Computed values

Within HSE06+SOC, hole-type charge carriers in ordered In0.5GaAl0.5O3 in C2/c is found to have a (S²σ/τ)_max at room temperature of 18 ×10¹⁰ W/(m K² s), a (S²σ/τ)_max at T = 600 K of 28 ×10¹⁰ W/(m K² s) and a (S²σ/τ)_max at T = 900 K of 31 ×10¹⁰ W/(m K² s). F6MgMn2 in R-3 was studied in r²SCAN+U, where its one-dimensional rms displacement of Mg atoms at 298 K equals 0.118 Å, its one-dimensional rms displacement of Mn atoms at 298 K equals 0.119 Å and its one-dimensional rms displacement of F atoms at 298 K equals 0.136 Å. CdLi2O4Si in Pmn21 (calculated at 600 K) was studied in r2SCAN, where its lattice thermal conductivity along the a axis equals 4.2 W/mK, its κph ∥ b equals 2.1 W/mK and its κ_lat (c axis) equals 3.2 W/mK. In2O4Zn in Pnma was studied in r2SCAN (remark: without LO-TO splitting), where its ω_max(Γ) equals 707 cm^-1.